Computed values

* molybdenum mononitride (MoN) [Pnma, #62], V_Mo–He complex, He next to 6 N and 4 Mo: r2SCAN meta-GGA nearest He–N separation 2.20 Å, nearest He–Mo separation 2.72 Å, off-centre distance of helium from the closest ideal molybdenum site (vacated) 0.13 Å